## O-deficient site (V_O) with added F close to the a-HfO<sub>2</sub>/a-In<sub>3</sub>GaZn<sub>2</sub>O<sub>8</sub> interface, a-HfO<sub>2</sub> side of interface 1, d = 0.1 Å
hybrid DFT (HSE06) results
remark: one site in one model; a lower structure may be missing; not checked against measurements
E<sub>b</sub> (positive if bound) vs. interstitial F 5.7 Å into amorphous HfO<sub>2</sub>, E<sub>F</sub> at the valence band maximum of amorphous In<sub>3</sub>GaZn<sub>2</sub>O<sub>8</sub>: -0.99 eV
binding energy (positive if bound) relative to interstitial F 5.7 Å into the amorphous HfO<sub>2</sub>, Fermi level at mid-gap of amorphous In<sub>3</sub>GaZn<sub>2</sub>O<sub>8</sub>: 0.21 eV
E<sub>bind</sub> (> 0 if bound) relative to interstitial F 5.7 Å into amorphous HfO<sub>2</sub>, E<sub>F</sub> at CBM (a-In<sub>3</sub>GaZn<sub>2</sub>O<sub>8</sub>): 0.21 eV